{"formula": "amorphous SiO2 surface with an OH density of 4.1 nm⁻²", "case": "HfCl4 adsorbed on a full inhibitor layer of (dimethylamino)dimethyl(3,3,3-trifluoropropyl)silane (bound by SiMe2(C2H4CF3)(NMe2) + H* → SiC5H10F3* + C2H7N; 2.1 per nm²), 1.45 nm² periodic slab model", "xc": "transition-state theory on rev-vdW-DF2//r2SCAN+rVV10", "remark": "not checked against measurements; one patch of a glass that a learned potential made; the slab has a lower form; with estimated vibrations", "decadic logarithm of the molecular desorption rate constant in s⁻¹ at 150 °C": 12.5}
{"formula": "bare (0001) face of ruthenium", "case": "bis(ethylcyclopentadienyl)ruthenium adsorbed on a full inhibitor layer of butyltrihydroxysilane (bound by Si(nBu)(OH)3 → SiC4H11O3* + ½ H2; 5.1 per nm²), 1.57 nm² periodic slab model", "xc": "transition-state theory on rev-vdW-DF2//r2SCAN+rVV10", "remark": "not checked against measurements; with estimated vibrations", "decadic logarithm of the molecular desorption rate constant in s⁻¹ at 150 °C": 12.5}
{"formula": "amorphous HfO2 with 6.7 OH per nm²", "case": "HfCl4 adsorbed on a full inhibitor layer of butanoic acid (bound by nPrCOOH + OH* → C4H7O2* + H2O; 5.0 per nm²), 1.19 nm² cell", "xc": "transition-state theory on HSE06-D3(BJ)//r2SCAN+rVV10", "remark": "not checked against measurements; one patch of a glass that a learned potential made; with estimated vibrations", "decadic logarithm of the molecular desorption rate constant in s⁻¹ at 150 °C": 11.2, "decadic logarithm of the molecular desorption rate constant in s⁻¹ at 250 °C": 12.3, "decadic logarithm of the molecular desorption rate constant in s⁻¹ at 350 °C": 12.9}
{"formula": "amorphous MoO3 with 4.1 OH per nm² (a model of molybdenum's native oxide), carrying the product of Ru(cymene)(chd) → Ru(cymene)* + chd", "case": "H2 adsorbed, 1.46 nm² cell", "xc": "transition-state theory on HSE06-D3(BJ)//r2SCAN+rVV10", "remark": "not checked against measurements; includes a rearrangement of the surface; one patch of a glass that a learned potential made; the precursor's own reaction is doubtful", "decadic logarithm of the molecular desorption rate constant in s⁻¹ at 150 °C": 7.8, "decadic logarithm of the molecular desorption rate constant in s⁻¹ at 250 °C": 9.2, "decadic logarithm of the molecular desorption rate constant in s⁻¹ at 350 °C": 10.2, "decadic logarithm of the molecular desorption rate constant in s⁻¹ at 450 °C": 10.9}
{"formula": "bare (111) face of copper", "case": "(cyclopentadienyl)tris(dimethylamido)hafnium adsorbed on a full inhibitor layer of isopropanol (bound by iPrOH → C3H7O* + ½ H2; 3.4 per nm²), 1.48 nm² periodic slab model", "xc": "transition-state theory on optB88-vdW//r2SCAN+rVV10", "remark": "not checked against measurements; with estimated vibrations", "decadic logarithm of the molecular desorption rate constant in s⁻¹ at 150 °C": 10.1, "decadic logarithm of the molecular desorption rate constant in s⁻¹ at 250 °C": 11.9, "decadic logarithm of the molecular desorption rate constant in s⁻¹ at 350 °C": 13.0}
{"formula": "bare (110) face of tungsten", "case": "tricarbonyl(cycloheptatriene)molybdenum adsorbed on a full inhibitor layer of butanal (bound by butanal → C4H7O* + ½ H2; 4.0 per nm²), 1.48 nm² periodic slab model", "xc": "transition-state theory on r2SCAN+rVV10", "remark": "not checked against measurements; with estimated vibrations", "decadic logarithm of the molecular desorption rate constant in s⁻¹ at 150 °C": 12.4}
{"formula": "amorphous Si3N4 with 4.3 NH2 and 4.3 NH per nm², carrying the product of RuCpEt(CO)2 → RuC9H10O2* (with new covalent bonds)", "case": "H2 adsorbed, 1.16 nm² cell", "xc": "transition-state theory on ωB97M-V//r2SCAN+rVV10", "remark": "not checked against measurements; one patch of a glass that a learned potential made; the reference surface relaxed to a lower form; the slab has a lower form", "decadic logarithm of the molecular desorption rate constant in s⁻¹ at 150 °C": 12.7, "decadic logarithm of the molecular desorption rate constant in s⁻¹ at 250 °C": 12.8, "decadic logarithm of the molecular desorption rate constant in s⁻¹ at 350 °C": 12.8, "decadic logarithm of the molecular desorption rate constant in s⁻¹ at 450 °C": 12.8}
{"formula": "bare TiN(100) surface", "case": "bis(N,N'-diisopropylacetamidinato)manganese adsorbed on a full inhibitor layer of aniline (bound by aniline → C6H6N* + ½ H2; 4.5 per nm²), less one molecule per cell,, 1.78 nm² periodic slab model", "xc": "transition-state theory on rev-vdW-DF2//r2SCAN+rVV10", "remark": "not checked against measurements; with estimated vibrations", "decadic logarithm of the molecular desorption rate constant in s⁻¹ at 150 °C": 12.7}
{"formula": "bare (111) face of platinum", "case": "MoO2Cl2 adsorbed on a full inhibitor layer of acetic acid (bound by AcOH → C2H3O2* + ½ H2; 7.2 per nm²), 1.67 nm² periodic slab model", "xc": "transition-state theory on rev-vdW-DF2//r2SCAN+rVV10", "remark": "not checked against measurements; with estimated vibrations", "decadic logarithm of the molecular desorption rate constant in s⁻¹ at 250 °C": 12.9}
{"formula": "bare (110) face of molybdenum", "case": "Mo(CO)6 adsorbed on a full inhibitor layer of 3-hexyne (bound by hexyne → C6H9* + ½ H2; 3.3 per nm²), less one molecule per cell,, 1.54 nm² periodic slab model", "xc": "transition-state theory on optB88-vdW//r2SCAN+rVV10", "remark": "not checked against measurements; with estimated vibrations", "decadic logarithm of the molecular desorption rate constant in s⁻¹ at 150 °C": 12.3}
{"formula": "hydroxylated monoclinic ZrO2(-111), with 4.5 bridging OH per nm², carrying the product of O-H* + MoCp2H2 → O-MoH2(C5H5)* + CpH", "case": "H2 adsorbed, 1.33 nm² cell", "xc": "transition-state theory on ωB97M-V//r2SCAN+rVV10", "remark": "not checked against measurements", "decadic logarithm of the molecular desorption rate constant in s⁻¹ at 150 °C": 12.6, "decadic logarithm of the molecular desorption rate constant in s⁻¹ at 250 °C": 12.8, "decadic logarithm of the molecular desorption rate constant in s⁻¹ at 350 °C": 12.9, "decadic logarithm of the molecular desorption rate constant in s⁻¹ at 450 °C": 13.0}
{"formula": "(2×1)-reconstructed Si(100) with each dimer capped by one NH2 and one H (NH2 groups all on the same side of the row)", "case": "bis(ethylcyclopentadienyl)ruthenium adsorbed on a full inhibitor layer of butanethiol (bound by BuSH + NH2* → C4H9S* + NH3; 3.4 per nm²), 1.18 nm² periodic slab model", "xc": "transition-state theory on rev-vdW-DF2//r2SCAN+rVV10", "remark": "not checked against measurements; with estimated vibrations", "decadic logarithm of the molecular desorption rate constant in s⁻¹ at 150 °C": 12.2}
{"formula": "(2×1)-reconstructed Si0.5Ge0.5(100) with each dimer atom capped by one H", "case": "(tert-butyl)phosphine adsorbed, 1.22 nm² periodic slab model", "xc": "transition-state theory on HSE06-D3(BJ)//r2SCAN+rVV10", "remark": "not checked against measurements; one random arrangement of the alloy", "decadic logarithm of the molecular desorption rate constant in s⁻¹ at 150 °C": 11.6, "decadic logarithm of the molecular desorption rate constant in s⁻¹ at 250 °C": 12.5, "decadic logarithm of the molecular desorption rate constant in s⁻¹ at 350 °C": 13.1}
{"formula": "amorphous TiO2 with 4.1 OH per nm², carrying the product of O-H* + RuCpEt(CO)2 → O-Ru(C5H5)(CO)2* + C2H6", "case": "H2 adsorbed, 1.46 nm² cell", "xc": "transition-state theory on r2SCAN+rVV10", "remark": "not checked against measurements; one patch of a glass that a learned potential made", "decadic logarithm of the molecular desorption rate constant in s⁻¹ at 450 °C": 13.2}
{"formula": "w-CoO(0001) with a bridging OH density of 5.7 × 10¹⁴ cm⁻² (Co native oxide model)", "case": "tricarbonyl(trimethylenemethane)ruthenium adsorbed on a full inhibitor layer of aniline (bound by aniline + OH* → C6H6N* + H2O; 3.6 per nm²), less one molecule per cell,, 1.40 nm² periodic slab model", "xc": "transition-state theory on rev-vdW-DF2//r2SCAN+rVV10", "remark": "not checked against measurements; this method nearly closes the oxide's gap; with estimated vibrations", "decadic logarithm of the molecular desorption rate constant in s⁻¹ at 150 °C": 12.1}